compound; space group; case; theory; result
Ga3Au4Ba2Sb; P-4m2, No. 115; arsenic incorporated on the antimony sublattice, 1-in-4 replacement; N12; mean density of states in a window of roughly ±0.4 eV centred on EF 0.508 states/eV per atom
RuTiSr3O7; I4mm, No. 107; neutral strontium monovacancy (site 1 of 3), 48-atom host supercell; EV93; "mean density of states in a window of roughly ±0.4 eV centred on EF 0.337 states/eV per atom; spin polarization ratio near the Fermi energy -2.63 %; net μ_spin per cell 5.105 μB; maximum local spin moment 1.320 μB"
InSbTe3; P2/m, No. 10; -; r2SCAN+D4; mean density of states in a window of roughly ±0.4 eV centred on EF 0.335 states/eV per atom
ZnCuAgY3Mg3; P3, No. 143; indium incorporated on the zinc sublattice, 1-in-6 replacement; r2SCAN meta-GGA; mean density of states in a window of roughly ±0.4 eV centred on EF 0.766 states/eV per atom